Simulation summary

HfZr₂Se₃Te₃ (P3m1), Bi substitutional on Te (site 3 of 3), 1 in 12 by HSE06+D3(BJ) -> ΔE_sub 1.66 eV
Rb₂LiAs (Cmcm), Cd substitutional on Li, 1 in 8 by PET-OMat-S (machine-learned potential) -> ΔE_sub 0.36 eV
4Hb-TaS₂, Sb substitutional on Ta (site 1 of 2), 1 in 12 by r²SCAN+D3(BJ) -> ΔE_sub 4.26 eV
Ag2Ga2STe3 (C2), P substituting for Te (site 1 of 2), 1 in 12 by r²SCAN+D4 (remark: doubtful: it includes the strain energy of another functional's geometry) -> ΔE_sub 0.98 eV
ThPbI₆ (P-31c), Cl substitutional on I, 1 in 24 by r²SCAN+rVV10+SOC (remark: doubtful: it includes the strain energy of another functional's geometry) -> ΔE_sub -0.83 eV
Ag₃BiSe₄ (Pmn2₁), Cl substitutional on Se (site 1 of 3), 1 in 16 by OFR2 (remark: doubtful: it includes the strain energy of another functional's geometry) -> ΔE_sub -1.27 eV
Sc₂Cu₂Zn₃ (C2/m), Cd substitutional on Zn (12-fold site), 1 in 12 by r²SCAN+rVV10 (remark: doubtful: it includes the strain energy of another functional's geometry) -> ΔE_sub 0.43 eV
β-Li₃TaO₄ (C2/c), P substitutional on O (site 4 of 4), 1 in 16 by HSE (remark: doubtful: it includes the strain energy of another functional's geometry) -> ΔE_sub 7.47 eV
Zr₂InN MAX phase, Na substitutional on Zr, 1 in 16 by GGA-PBEsol -> ΔE_sub 2.36 eV
FePd₂Ni₇ (P2/m), Co substitutional on Pd, 1 in 6 by GGA-PBEsol -> ΔE_sub -0.11 eV
ordered Hg₀.₅Cd₀.₅S₀.₅Te₀.₅ (R3m), N substitutional on S, 1 in 7 by PET-OMAD-S (machine-learned potential) -> ΔE_sub 3.08 eV
Ti₅Se₄ (I4/m), Y substitutional on Ti (12-fold site), 1 in 15 by HSE -> ΔE_sub 1.62 eV
Cu₂ZnSiSe₄ (Pmn2₁), Pb substitutional on Zn, 1 in 4 by GGA-PBEsol -> ΔE_sub 1.03 eV
Ag9Cu3Sn4 (Pm), Ge substituting for Sn (site 4 of 4), 1 in 8 by r²SCAN+SOC (remark: doubtful: it includes the strain energy of another functional's geometry) -> ΔE_sub 0.42 eV
Ru₂PtAl₃ (Cmmm), Cd substitutional on Al (14-fold site), 1 in 12 by WC (remark: doubtful: it includes the strain energy of another functional's geometry) -> ΔE_sub 2.66 eV
rock-salt ScN (Fm-3m), Mo substitutional on Sc, 1 in 16 by r²SCAN -> ΔE_sub 3.56 eV
beta-NaFeO2-type MgSiN₂, Na substitutional on Mg, 1 in 8 by r²SCAN -> ΔE_sub 3.58 eV
nine-layer rhombohedral BaRuO₃, Ag substitutional on Ru (site 2 of 2), 1 in 6 by GGA-PBEsol -> ΔE_sub 3.10 eV
ScZrN (P3m1), O substitutional on N, 1 in 9 by GGA-PBEsol -> ΔE_sub -1.76 eV
rock-salt GaN, Sc substitutional on Ga, 1 in 16 by PET-OMat-S (machine-learned potential) -> ΔE_sub -3.57 eV
LiHAlPO5 (P-1), Si substituting for Al (site 1 of 2), 1 in 4 by r²SCAN+rVV10 -> ΔE_sub 6.14 eV
Zr₃CrAl₂C₂ (P3m1), Fe substitutional on Cr, 1 in 4 by PET-OMat-S (machine-learned potential) -> ΔE_sub 0.28 eV
Y2CuZnAs2O2 (P-4m2), Ga substituting for Zn, 1 in 4 by PET-MAD-S 1.6 (machine-learned potential) -> ΔE_sub -0.11 eV
TaPd (P4/nmm), Na substituting for Ta, 1 in 16 by GGA-PBEsol -> ΔE_sub 2.28 eV
La₃RuIn (R3c), Ag substitutional on In, 1 in 6 by GGA-PBEsol -> ΔE_sub 0.81 eV
beta′-Mg₉Si₅, Co substitutional on Mg (4-fold site), 1 in 18 by HSE (remark: doubtful: it includes the strain energy of another functional's geometry) -> ΔE_sub 1.68 eV
MgHfAl₂ (P4/mmm), Ag substitutional on Mg, 1 in 8 by GGA-PBEsol (remark: doubtful) -> ΔE_sub -0.35 eV
Ba₂MgAs₂ (Cmc2₁), Rb substitutional on Ba (7-fold site), 1 in 12 by PET-OMat-S (machine-learned potential) -> ΔE_sub 1.92 eV
Y5Ge3 (P63/mcm), La substituting for Y (8-fold site), 1 in 20 by HSE -> ΔE_sub 0.45 eV
L12 Fe₃Ge, Be substitutional on Fe, 1 in 24 by MACE-MPA-0 (machine-learned potential) -> ΔE_sub 0.03 eV
ordered In₀.₇₅Al₀.₂₅As (R-3m), Pb substitutional on In (site 2 of 2), 1 in 12 by HSE (remark: doubtful: it includes the strain energy of another functional's geometry) -> ΔE_sub 0.37 eV
Ca5Ga3 (Fmmm), Sr substituting for Ca (4-fold site), 1 in 20 by PET-MAD-S 1.6 (machine-learned potential) -> ΔE_sub 0.19 eV